DFT results

Q: What does scalar-relativistic LDA give for an isolated pair of neutral V and Au atoms (lowest electronic state found, head-on collision, by centre-of-mass energy) (remark: not checked against measurements)?
A: The classical turning point at 1000 eV is 0.643 Å and the classical turning point at 3000 eV is 0.4607 Å.

Task: estimate the LAK ΔSCF on r2SCAN geometries result for an O atom (neighbours Ga at 1.89 Å (which has 4 O), In at 2.14 Å (6 O), In at 2.18 Å (5 O), In at 2.47 Å (6 O)) in amorphous InGaZnO_x (In/Ga/Zn molar ratio 1/2/1) (quenched structure 4, no defects) (remark: not checked against measurements; a learned potential made the glass).
Answer: XPS chemical shift ΔE_b of the O 1s level relative to its mean in the defect-free film 0.25 eV

Q: What does HSE06 on r2SCAN geometries give for a Ga atom (bonded to 4 O; 3.51 Å from the defect) at an O vacancy (charge +2; the missing O was bonded to 3 In; nearest metals In at 2.3 Å, In at 2.5 Å, In at 2.6 Å, In at 2.6 Å and Ga at 3.5 Å) in amorphous In-Ga-O with In:Ga = 3:1 (remark: such values missed their lab check; a learned potential made the glass)?
A: The ⁷¹Ga quadrupolar coupling constant C_Q is -18.3 MHz.

Task: estimate the r²SCAN result for regular network O atom close to the interface of amorphous Al2O3 on amorphous InGaZn4O7 (0.2 Å into the amorphous Al2O3 from interface 1, total charge +1, reaction: O-H → H on another O, sought towards the channel's middle) (remark: one path at one site in one model; not checked against measurements).
Answer: back-reaction barrier, E_b,rev 1.24 eV

Task: estimate the HISS result for an O vacancy near the interface of amorphous SiO2 on amorphous InGaZnO4 (model 2) (3.2 Å into the amorphous InGaZnO4 from interface 1, at a site bonded to 2 Ga + 1 Zn) (remark: one site in one model; a metastable level in HSE06; the glass itself may hold the carrier; not converged with the cell's size; the same calculation in HSE06 missed its lab check).
Answer: (+1/0) charge transition level above the a-InGaZnO4 VBM 2.64 eV

Task: estimate the ωB97M-V//ωB97X-D3(BJ) result for the dissociation of ScO(OH)⁺ into ScO and OH⁺ in the gas phase (remark: not checked against measurements).
Answer: 0 K dissociation energy 9.04 eV

Task: estimate the PBEsol on HSE06 geometries result for a B-on-Si substitution in α-quartz SiO2 [No. 154] (0 charge state, S = 1/2, symmetry close to C1).
Answer: total boron spin population 0.00 electrons, total oxygen spin population 1.01 electrons and total silicon spin population 0.00 electrons

Task: estimate the PBEsol + Boltzmann transport with a constant mean free path result for BaAl2Si2 [No. 63] (r²SCAN meta-GGA geometry, axes labelled b, c, a from longest to shortest) (remark: the same calculation in r2SCAN missed its lab check).
Answer: effective carrier density derived from the magnitude of the averaged Hall coefficient at 295 K 0.813 ×10²² cm⁻³ and 295 K Hall mobility per nm of MFP 1.64 cm² V⁻¹ s⁻¹

Task: estimate the HSE06 (partly with r2SCAN force constants) + T-matrix result for a Co-on-Mg substitution in B1 MgO (neutral defect with 3 unpaired electrons) (remark: not checked against measurements; leaves out scattering by the defect's spin or reorientation).
Answer: frequency of resonant phonon scattering 5.2 THz

Task: estimate the r2SCAN+rVV10 result for a single Mo adatom on two layers of pseudomorphic Rh on Ir(111) (remark: this method missed its lab check on metal adatoms; the program warned about an electronic state; the slab's magnetism may be an artefact; the added element's arrangement is assumed).
Answer: energy of adsorption from the free atom (negative for stable adsorption) -4.965 eV

Q: What does r²SCAN give for the 10 O atoms (those within 4 Å of the defect) at an O vacancy (charge 0; the missing O was bonded to 1 Ga and 2 Zn; nearest metals Ga at 1.4 Å, Zn at 1.6 Å, Zn at 2.4 Å, Zn at 3.2 Å and In at 3.5 Å) in amorphous InGaZnO4 with a low mass density of 5.24 g cm⁻³ (remark: not checked against measurements; a learned potential made the glass)?
A: The average initial-state O 1s core-level binding energy shift relative to the same atoms in the defect-free structure is -0.05 eV.

Task: estimate the HSE06 on r2SCAN geometries result for Si-substituted InGaZnO4 (R3m, 25% of the Zn sublattice, 3.1×10²¹ cm⁻³) (crystal with separate Ga and Zn layers, neutral dopants in a periodic supercell, undoped r2SCAN lattice parameters, without SOC) (remark: not checked against measurements).
Answer: electron–dopant scattering potential (rms matrix element × cell volume) for states 1.12 Å⁻¹ apart and 2.69 eV from the band edge 19 eV Å³

Q: What does DD-r2SCAN give for a Se-on-O substitution in α-Al2O3 (net spin moment: 1 μB for charge +3, 0 μB for charge +2, metastable defect configuration for charge +3) (remark: one charge is never the lowest (negative U); such values missed their lab check)?
A: The PL FWHM (0 K, electron capture, initial charge +3) is 0.76 eV.

Task: estimate the r2SCAN+rVV10 result for Y/Nb co-doped tetragonal ZrO2 (P42/nmc) with 3.12% Y and 3.12% Nb on the cation sites (fully relaxed, single Zr30YNbO64 SQS) (remark: not checked against measurements).
Answer: mean electronic dielectric constant 5.11

Task: estimate the scalar-relativistic LDA result for an isolated neutral H–Si atom pair (ΔE = E_pair − ΣE_atom, lowest electronic state identified) (remark: not checked against measurements).
Answer: potential energy of interaction with the atoms 0.05 Å apart 2939.7 eV, potential energy of interaction with the atoms 0.07 Å apart 1894.6 eV, potential energy of interaction with the atoms 0.1 Å apart 1145.0 eV, potential energy of interaction with the atoms 0.125 Å apart 811.7 eV, potential energy of interaction with the atoms 0.15 Å apart 600.1 eV and potential energy of interaction with the atoms 0.2 Å apart 358.1 eV

Q: What does ωB97M-V/SMD//B3LYP-D4 give for aqueous In-P scission with HF as the etching species (InCl2(H2O)-PH2 cluster for InP) (3 added explicit waters, c(etchant) = 1 mol/L, via initial addition of the new group to the metal) (remark: this method missed its lab check; includes the metal's uptake of water; the metal may hold too few waters)?
A: The E_elec(RC) rel. to isolated reactants is -42.9 kJ/mol, the E_el(TS1) − E_el(separated reactants) for In–F bond formation with H transfer is -28.8 kJ/mol, the ΔE_elec(separated reactants → IM1, bond unbroken, new metal-bound group other than H2O) is -46.4 kJ/mol, the electronic energy of TS2 (H transfer) relative to the separated reactants is 14.4 kJ/mol, the electronic energy of IM2 (uncleaved, with a new non-water group attached to the metal) relative to the sum of the isolated reactant energies is -62.9 kJ/mol and the electronic energy of the third transition state (In–P bond breaking) with respect to the separated reactants is -43.6 kJ/mol.

Q: What does PBEsol give for Si-site Sb at the (101) twin boundary in NiSi (MnP structure type) (areal solute density 1/1.01 nm⁻²) (remark: not checked against measurements)?
A: The solute binding energy at the most stable site relative to a substitutional site in bulk NiSi, negative if bound is -0.73 eV.

Q: What does harmonic transition-state theory on r2SCAN+rVV10//rev-vdW-DF2 give for dissociation of adsorbed CH3CH2CH into CH3CH2C* and H* on Al-terminated θ-CuAl2(001) (remark: the same calculation in rev-vdW-DF2 missed its lab check on barriers; the surface itself rearranges)?
A: The 200 °C forward rate constant, log10(k/s⁻¹) is -1.6, the 300 °C forward rate constant, log10(k/s⁻¹) is 1.0, the 400 °C forward rate constant, log10(k/s⁻¹) is 2.9 and the 300 °C reverse rate constant per site at unit coverages, log10(k/s⁻¹) is 4.9.

Q: What does RPBE + dilute-defect thermodynamics give for Ru2Al3 [No. 139] (0.2 atomic percent excess aluminum) (remark: the same calculation in r2SCAN missed its lab check on diffusion in compounds; a lower path may exist; uses lower magnetic states in which it wasn't relaxed)?
A: The effective activation energy of Al vacancy diffusion along the c axis at 300 °C (formation + migration) is 4.55 eV, the effective activation energy of Ru vacancy diffusion along the c axis at 300 °C (formation + migration) is 6.83 eV, the E_a = E_f + E_m for diffusion along [001] mediated by Ru antisite-vacancy pairs at 300 °C, effective value is 8.10 eV, the effective diffusion activation energy parallel to c at 300 °C, divacancy mechanism, including formation and migration terms is 5.04 eV, the Q_eff (Al interstitial, ∥ c, 300 °C), formation plus migration is 5.86 eV and the Q_eff (Ru interstitial, ∥ c, 300 °C), formation plus migration is 7.08 eV.

Task: estimate the r²SCAN result for Mg-doped, O-deficient tetragonal HfO2 (P42/nmc) with Mg on 3.12% of cation sites and compensating vacancies on 1.56% of O sites (epitaxial constraint: polar phase (111), biaxial strain -3%, orientation of lowest energy for this phase, 1 SQS, Hf31MgO63) (remark: not checked against measurements; the tetragonal cell is distorted, and is tetragonal only on average).
Answer: pseudocubic short-axis length 5.115 Å, intermediate pseudocubic lattice parameter 5.121 Å and longest edge of the pseudocubic cell 5.255 Å

Q: What does rev-vdW-DF2 give for CH3C(CH3)NH* → CH3C(CH3)N* + H* on Mo(111) (remark: not checked against measurements)?
A: The Δ_rE for separately adsorbed species is -0.42 eV.

Task: estimate the transition-state theory on rev-vdW-DF2//r2SCAN+rVV10 result for the reaction Hf(MeCp)2Me(OMe) → Hf(MeCp)2(OMe)* + Me* (Hf(MeCp)2Me(OMe) = methoxo(methyl)bis(methylcyclopentadienyl)hafnium) on bare cubic TaN(100), distorted (10 Pa gas pressure, 1.54 nm² cell) (remark: this method missed its lab check on sticking probabilities; a structure isn't fully relaxed; its electronic state is in doubt; no saddle was found; the ideal slab's distortion is peculiar to this cell).
Answer: log10 of the forward rate per site in s⁻¹ at 250 °C, ignoring the reverse reaction 4.1

Q: What does ωB97X-D3(BJ) give for gaseous GaPhCl2⁻ (doublet, anion of: dichloro(phenyl)gallium)?
A: The Hirshfeld charge on Ga is 0.15 e, the Hirshfeld charge on the phenyl ligand is -0.39 e, the Hirshfeld charge per Cl atom is -0.38 e, the integrated spin density on the Ga atom (Hirshfeld partitioning) is 0.69, the Hirshfeld spin population on the phenyl ligand is 0.14 and the spin population (Hirshfeld) of each chlorine atom is 0.09.

Task: estimate the PBE0-D3(BJ)/SMD//B3LYP-D4 result for OH⁻-induced Si–Si cleavage of Si(SiH3)(OH)F-SiH3 in water (cluster model for Si) (explicit solvation by 3 further H2O, 1 mol dm⁻³ etchant, by an associative mechanism) (remark: this method missed its lab check).
Answer: relative free energy of the product complex (PC) at 25 °C, with the sum of the isolated reactants set to zero -118.7 kJ/mol